When hexagonal Y₃RhPt₂Sn₃ (space group P6̄2m, hexagonal) is calculated with r²SCAN, the states at the Fermi level per eV per atom of its element (Y 4d) is 0.47, the states at the Fermi level per eV per atom of its element (Rh 4d) is 0.20, the states at the Fermi level per eV per atom of its element (Pt 5d) is 0.15, the states at the Fermi level per eV per atom of its element (Sn 5s) is 0.012 and the states at the Fermi level per eV per atom of its element (Sn 5p) is 0.34.